Calculated properties

When the V-Mo-Ir compound V6Mo5Ir in Immm, #71 is calculated with HSE, the density of states within about 0.4 eV of the Fermi energy is 0.442 states/eV per atom.